DFT results

Crystal  Space group  System  Method  Remark  Result
LiCu₃Al₄O₈  C2  Pb incorporated on the Al sublattice (site 1 of 3), 1 in 8  PBE+D3  -  net spin magnetization integrated over the cell 1 μB; maximum atom-resolved spin moment 0.324 μB
ordered Hf₀.₇₅Zr₀.₂₅S₂  C2/m  neutral vacancy on the Hf sublattice (site 2 of 2), 24-atom cell  DFT (PBE)  doubtful: the moment doesn't fit the electron count, so bands are partly filled on this k-mesh  net spin magnetization integrated over the cell 0.846 μB; maximum atom-resolved spin moment 0.188 μB
In₂AlAs₃  I4̄m2  neutral vacancy on the As sublattice (next to 4 In), 30-atom cell  DFT (PBEsol)  doubtful: the moment doesn't fit the electron count, so bands are partly filled on this k-mesh  net spin magnetization integrated over the cell 0.740 μB; maximum atom-resolved spin moment 0.027 μB
ordered Ga₀.₅Al₀.₅As  P3m1  neutral Al-on-As antisite (next to 3 Al and 1 Ga), under -0.8% of biaxial strain in the (0001) plane, 36-atom cell  DFT (PBEsol)  doubtful  net spin magnetization integrated over the cell 0.196 μB; maximum atom-resolved spin moment 0.018 μB
MnP2GeSe6  -  neutral Se-on-P antisite in a sheet, 30-atom cell  DFT (PBE)  -  net spin magnetization integrated over the cell 14 μB; maximum atom-resolved spin moment 4.300 μB
zinc-blende ZnO  -  N incorporated on the O sublattice, 6.25% N  DFT (PBEsol)  doubtful  net spin magnetization integrated over the cell 0.082 μB; maximum atom-resolved spin moment 0.022 μB
B3 aluminum arsenide  -  neutral Al-on-As antisite, 32-atom cell  optB88-vdW  doubtful  net spin magnetization integrated over the cell 1.974 μB
ordered Sc₀.₇₅Al₀.₁₂₅In₀.₁₂₅N  P2/m  neutral vacancy on the Sc sublattice (site 1 of 4), 32-atom cell  DFT (PBE)  doubtful: the moment doesn't fit the electron count, so bands are partly filled on this k-mesh  net spin magnetization integrated over the cell 0.888 μB; maximum atom-resolved spin moment 0.070 μB
ordered AlSe₀.₇₅S₀.₂₅  P3m1  Cd incorporated on the Al sublattice (site 4 of 4), 1 in 16  PBE+D4  -  net spin magnetization integrated over the cell 0.998 μB; maximum atom-resolved spin moment 0.068 μB
melilite-type La₂Si₃N₄O₃  -  B incorporated on the Si sublattice (next to 4 N), 16.7% B  SCAN  -  net spin magnetization integrated over the cell 1 μB; maximum atom-resolved spin moment 0.166 μB
Al3NP2  P3m1  Ge substituting for N, 1 in 4  DFT (PBE)  -  net spin magnetization integrated over the cell 0.917 μB; maximum atom-resolved spin moment 0.210 μB
epsilon-gallium telluride  -  P incorporated on the Te sublattice (site 1 of 2), 1 in 16  DFT-LDA  doubtful  net spin magnetization integrated over the cell 0.248 μB; maximum atom-resolved spin moment 0.014 μB
lanthanum copper oxyselenide  P4/nmm  Zr incorporated on the La sublattice, 1 in 8  RPBE  -  net spin magnetization integrated over the cell 0.935 μB; maximum atom-resolved spin moment 0.524 μB
ordered W₀.₅Mo₀.₅Se₀.₅Te₁.₅  P3m1  neutral Mo-on-Se antisite, 24-atom cell  rev-vdW-DF2  doubtful  net spin magnetization integrated over the cell 0.211 μB; maximum atom-resolved spin moment 0.090 μB
ZnS  R3m  Sb substituting for S (site 1 of 3), 1 in 12  revPBE  doubtful: the moment doesn't fit the electron count, so bands are partly filled on this k-mesh  net spin magnetization integrated over the cell 0.556 μB; maximum atom-resolved spin moment 0.097 μB
ordered Ge₀.₃₇₅Si₀.₆₂₅  Amm2  neutral vacancy on the Si sublattice (next to 4 Si), under +4.5% of biaxial strain in the (001) plane, 32-atom cell  DFT-LDA  -  net spin magnetization integrated over the cell 0.002 μB; maximum atom-resolved spin moment 0.000 μB
ordered Ge₀.₅Si₀.₅O₂  Pc  neutral vacancy on the Si sublattice, 24-atom cell  PBE+D3(BJ)  -  net spin magnetization integrated over the cell 4 μB; maximum atom-resolved spin moment 0.971 μB
ordered Sn₀.₅Si₀.₅O₂  I4̄  Bi incorporated on the Si sublattice, 1 in 5  DFT (PBEsol)  -  net spin magnetization integrated over the cell 1 μB; maximum atom-resolved spin moment 0.163 μB
PbSn2C3  P3m1  Al substituting for Sn (site 2 of 2), 1 in 8  r2SCAN meta-GGA  doubtful  net spin magnetization integrated over the cell 0.222 μB; maximum atom-resolved spin moment 0.020 μB
tungsten(VI) oxide  P2₁/c  N incorporated on the O sublattice (site 3 of 3), 4.17% N  DFT (PBE)  -  net spin magnetization integrated over the cell 1 μB; maximum atom-resolved spin moment 0.625 μB
zinc-blende gallium arsenide  F4̄3m  neutral vacancy on the As sublattice, 32-atom cell  DFT (PBEsol)  doubtful  net spin magnetization integrated over the cell 0.314 μB; maximum atom-resolved spin moment 0.017 μB
YAl₃In₂N₆  P3m1  O incorporated on the N sublattice (site 1 of 6), 1 in 24  DFT (PBEsol)  doubtful  net spin magnetization integrated over the cell 0.111 μB; maximum atom-resolved spin moment 0.008 μB
ScZnInO₄  R3m  neutral Zn-on-Sc antisite, 28-atom cell  DFT (PBEsol)  doubtful: the moment doesn't fit the electron count, so bands are partly filled on this k-mesh  net spin magnetization integrated over the cell 0.870 μB; maximum atom-resolved spin moment 0.180 μB
Ba2ZrTiO6  Fm-3m  neutral O vacancy, 30-atom cell  r2SCAN meta-GGA  doubtful: the moment doesn't fit the electron count, so bands are partly filled on this k-mesh  net spin magnetization integrated over the cell 1.673 μB; maximum atom-resolved spin moment 0.501 μB
Ge₂SiN₄  I4̄2d  Ga incorporated on the Ge sublattice, 1 in 8  r2SCAN meta-GGA  -  net spin magnetization integrated over the cell 0.999 μB; maximum atom-resolved spin moment 0.109 μB
ordered Mg₀.₅Zn₀.₅O  P3m1  Al incorporated on the Mg sublattice (site 2 of 3), 16.7% Al  PBEsol+D3  doubtful  net spin magnetization integrated over the cell 0.157 μB; maximum atom-resolved spin moment 0.044 μB
ruthenium diselenide  Pnnm  I incorporated on the Se sublattice, 6.25% I  rev-vdW-DF2  doubtful: the moment doesn't fit the electron count, so bands are partly filled on this k-mesh  net spin magnetization integrated over the cell 0.686 μB; maximum atom-resolved spin moment 0.106 μB
Na3HfF8  Cmcm  neutral H interstitial, 24-atom cell  rSCAN  -  net spin magnetization integrated over the cell 1 μB; maximum atom-resolved spin moment 0.459 μB
ordered Hf₀.₇₅Zr₀.₂₅O₂  Pmm2  F incorporated on the O sublattice (site 2 of 6), 1 in 16  DFT (PBE)  doubtful  net spin magnetization integrated over the cell 0.000 μB; maximum atom-resolved spin moment 0.000 μB
ordered HgS₀.₅Se₀.₅  P3m1  Sb incorporated on the Se sublattice (site 2 of 3), 1 in 9  vdW-DF-cx  doubtful: the moment doesn't fit the electron count, so bands are partly filled on this k-mesh  net spin magnetization integrated over the cell 0.654 μB; maximum atom-resolved spin moment 0.204 μB
vanadium tetrafluoride  -  O incorporated on the F sublattice (1-fold site) in a sheet, 12.5% O  DFT-LDA  -  net spin magnetization integrated over the cell 1 μB; maximum atom-resolved spin moment 0.780 μB
ordered Sn₀.₅Ge₀.₅O₂  Cmmm  vanadium incorporated on the Sn sublattice, 1 in 4  PBEsol+U  -  net spin magnetization integrated over the cell 1.001 μB; maximum atom-resolved spin moment 1.023 μB